First-principles data

* breakdown of CH3NH2 already adsorbed on ruthenium (10-11) into CH3* and NH2*: harmonic transition-state theory on r2SCAN+rVV10//rev-vdW-DF2 (remark: the same calculation in rev-vdW-DF2 missed its lab check on barriers) log10 of the forward rate constant in s⁻¹ (200 °C) -4.2, log10 of the forward rate constant in s⁻¹ (300 °C) -1.2, log10 of the forward rate constant in s⁻¹ (400 °C) 1.0, log10 of the backward rate constant in s⁻¹ (300 °C, per site at unit coverages) -10.4, log10 of the reaction probability per collision from the gas (300 °C) -4.5
* breakdown of CH3N(CH2)NH2 already adsorbed on molybdenum (110) into CH3NCH2* and NH2*: harmonic transition-state theory on optB88-vdW//rev-vdW-DF2 (remark: the same calculation in rev-vdW-DF2 missed its lab check on barriers) log10 of the forward rate constant in s⁻¹ (200 °C) 10.8, log10 of the forward rate constant in s⁻¹ (300 °C) 11.3, log10 of the forward rate constant in s⁻¹ (400 °C) 11.6, log10 of the backward rate constant in s⁻¹ (300 °C, per site at unit coverages) -10.7